crystal; space group; functional; volume [Å³/atom]
Ga2O7Pt2; P2/m; r2SCAN; 11.1